Within GGA-PBEsol, orthorhombic CaPt2Y(110) (Amm2) (10.0 Å thin film) is found to have a density of states within about 0.2 eV of the Fermi level of 0.478 states/eV per atom.

Within DFT-LDA, rhombohedral Al4CuIr2(0001) (R-3m) (13.3 Å thin film) (remark: doubtful: the k-mesh, or the interpolation on it, may be too coarse) is found to have a density of states within about 0.2 eV of the Fermi level of 0.272 states/eV per atom.

Within DFT-LDA, tetragonal CuHfMoTi (P4mm) is found to have a density of states within about 0.2 eV of the Fermi level of 0.918 states/eV per atom and a mean Fermi velocity of 3.448 10⁵ m/s.

orthorhombic Au3Sb2(010) (Pbam) (12.6 Å thin film) was studied in GGA-PBEsol (remark: doubtful), where its density of states within about 0.2 eV of the Fermi level equals 0.348 states/eV per atom.

tetragonal NbRh8(001) (I4/mmm) (7.6 Å thin film) was studied in HSE12s, where its density of states within about 0.2 eV of the Fermi level equals 0.994 states/eV per atom.

orthorhombic Rh3V2(110) (Immm) (6.5 Å thin film) was studied in HSE06 hybrid DFT, where its density of states within about 0.2 eV of the Fermi level equals 0.571 states/eV per atom.

rhombohedral Al2Co2Ti(11-20) (R3m) (5.5 Å thin film) was studied in GGA-PBEsol (remark: doubtful: the cells may differ in a second way, such as a distortion that only some of them made, so their differences needn't come from the stated change), where its density of states within about 0.2 eV of the Fermi level equals 0.952 states/eV per atom, its spin polarisation near the Fermi level equals -12.04 % and its largest spin moment on one atom equals 0.925 μB.

Within GGA-PBEsol, tetragonal CuH2Ti2 (I4/mmm) is found to have a density of states within about 0.2 eV of the Fermi level of 0.665 states/eV per atom, a shear modulus (Hill average) of 26.90 GPa, a Young's modulus (Hill average) of 76.13 GPa, an elastic constant C11 of 163.1 GPa, an elastic constant C12 of 150.9 GPa and an elastic constant C13 of 136.1 GPa.